Calculated properties

## IrCdCsBr6 (P312, No. 149), 193Ir Mössbauer resonance
r²SCAN+rVV10 results
quadrupole splitting (Ir): 0.21 mm/s
field gradient Vzz (Ir): 1.38 ×10²¹ V/m²
field gradient's asymmetry (Ir): 0.00

## Cu2AuAl (Pmmn)
DFT-r2SCAN results
quadrupole coupling size (Au): 167 MHz
highest NQR line (Au): 84.3 MHz

## C7H7LaN2O8 (P-1), holes
HSE06+SOC results
remark: The holes are so heavy that they may hop rather than move in bands, which the calculation assumes
Seebeck coefficient at 300 K (doping 1e+18 per cm³): 726 μV/K
Seebeck coefficient at 300 K (doping 1e+19 per cm³): 528 μV/K
Seebeck coefficient at 300 K (doping 1e+20 per cm³): 329 μV/K
Seebeck coefficient at 300 K (doping 1e+21 per cm³): 131 μV/K

## Ba2CaP2 (P21/c), holes
r²SCAN+SOC results
highest power factor over relaxation time (300 K): 9.1 ×10¹⁰ W/(m K² s)
highest power factor over relaxation time (600 K): 11 ×10¹⁰ W/(m K² s)
highest power factor over relaxation time (900 K): 12 ×10¹⁰ W/(m K² s)

## FePO4·H2O (C2/c, No. 15)
r²SCAN+U results
rms displacement at 298 K (P, a): 0.063 Å
rms displacement at 298 K (P, b): 0.067 Å
rms displacement at 298 K (P, c): 0.070 Å
rms displacement at 298 K (O, a): 0.083 Å
rms displacement at 298 K (O, b): 0.093 Å
rms displacement at 298 K (O, c): 0.094 Å

## C18H26F12HgN2P2S2 (P-1, No. 2)
r²SCAN+rVV10 results
field gradient Vzz (Hg): -75.9 ×10²¹ V/m²
field gradient's asymmetry (Hg): 0.25

## IrRh9Mg2 (P4/mmm, No. 123)
DFT-r2SCAN results
field gradient Vzz (Ir): -2.61 ×10²¹ V/m²
field gradient's asymmetry (Ir): 0.00

## YInO3 (P63cm), Cl on O's site, site 6c at 0.36 0 0.44, in the growth that favours it most
r²SCAN with HSE06 band edges results
remark: further charges may be stable
formation energy with Fermi level in mid gap: 0.50 eV

## La2Zr2O7 (C2/m), Nb on Zr's site, in the growth that favours it most
r²SCAN with HSE06 band edges results
formation energy with Fermi level at valence band top (charge +1): -3.84 eV
formation energy with Fermi level at valence band top (charge 0): 0.89 eV
formation energy with Fermi level at valence band top (charge -1): 6.22 eV

## CuPtSc (Cmcm, No. 63)
DFT-r2SCAN results
field gradient Vzz (Pt): -22.6 ×10²¹ V/m²
field gradient's asymmetry (Pt): 0.74

## Mn4CrV5 (P4/mmm, No. 123)
r²SCAN+SOC results
orbital moments (spins along c, Cr): -0.005 μB
orbital moments (spins along a, Cr): -0.006 μB

## AgMg2InSe4 (I-42m), In vacancy
DFT-HSE06 results
remark: further charges may be stable
transition level above valence band (0/-1): 1.18 eV
transition level below conduction band (0/-1): 1.04 eV

## HfCu2Te3 (C2/m, No. 12), electrons as charge carriers
HSE06+SOC results
Seebeck coefficient at 300 K (doping 1e+21 per cm³): -18 μV/K

## Pt4Pd3Mn2 (C2/m, No. 12)
r²SCAN+SOC results
orbital moments (spins along [−0.03 0 1], Mn): 0.030 μB
orbital moments (spins along b, Mn): 0.033 μB

## RhY4Br5 (C2/m, No. 12)
r²SCAN+rVV10 results
nearest neighbours (Y–Rh): 2.66 Å
nearest neighbours (Y–Br): 2.90 Å

## padmaite (PdBiSe)
DFT-r2SCAN results
lowest plasmon: 16.27 eV

## scheelite-type ReNaO4, T/K = 300
DFT-r2SCAN results
heat capacity weighted anharmonic linewidth percent of frequency: 5.6

## Al3C (R-3m, No. 166)
DFT-r2SCAN results
daylight through a 10 nm film: 22 %

## Ga4AgS7 (Pmn21, No. 31)
r²SCAN+rVV10 shifted to the HSE06 gap results
refractive index at 589 nm: 1.84

## Al3Fe3Mn2 (Immm, No. 71)
r²SCAN+SOC results
magnetic anisotropy constant: 0.089 MJ/m³
magnetic anisotropy energy: 0.012 meV per magnetic atom

## FeY2Si2 (Immm, No. 71)
r²SCAN+SOC results
orbital moments (spins along b, Y): -0.002 μB
orbital moments (spins along b, Fe): 0.056 μB
orbital moments (spins along [1 0 0.09], Y): -0.001 μB
orbital moments (spins along [1 0 0.09], Fe): 0.062 μB

## InRhBa6 (C2/m, No. 12)
r²SCAN+rVV10 results
field gradient Vzz (Rh): -2.10 ×10²¹ V/m²
field gradient's asymmetry (Rh): 0.65
field gradient Vzz (In): -13.9 ×10²¹ V/m²
field gradient's asymmetry (In): 0.48
quadrupole coupling size (In): 259 MHz
highest NQR line (In): 42.3 MHz

## MnOs2O8 (P-1)
DFT-r2SCAN results
Neel temperature: 132 K
mean field temperature: 178 K
magnon bandwidth: 29 meV

## SrTiO3 (R-3c), Ti on Sr's site
r²SCAN with HSE06 band edges results
remark: further charges may be stable; By its imaginary polar vibration the perfect crystal would distort at 0 K, and these numbers are for the undistorted form
transition level below conduction band (+2/+1): 0.62 eV